Computed values

Calculations on Al2C2Cr3Nb in #156 with LDA yield a volume of 11 Å³/atom.